DFT results

optB88-vdW predicts that zincblende gallium arsenide has a speed of sound (longitudinal, polycrystalline) of 4.703 km s⁻¹, a polycrystalline transverse sound velocity of 2.796 km s⁻¹ and an elastic Debye temperature θ_D of 318.7 K. In experiments on it, the longitudinal speed of sound is 5.24 km/s, the transverse speed of sound is 3.35 km/s (single crystal, 300 K, piezoelectrically active shear mode) and the Debye temperature is 345 K (zincblende, 0 K, from elastic constants).
r²SCAN predicts that a (010)-oriented ordered Hf0.5Zr0.5O2 surface (No. 7) (d_slab = 15.1 Å) has a calculated direct band gap of 4.025 eV.
MACE-MPA-0+D3(BJ) (machine-learned potential) predicts that the neutral V_Se defect (site 2 of 4) in ordered W0.75Mo0.25Se2 (No. 187) (36-atom cell, μ_i = μ_i(pure element)) has an E_form of 3.1 eV.
PBE+D3(BJ) predicts that the neutral V_Sn defect (site 2 of 6) in AuCuSn2 (No. 156) (36-atom cell, μ_i = μ_i(pure element)) (remark: doubtful: it includes the strain energy of another functional's geometry) has an E_form of 1.6 eV.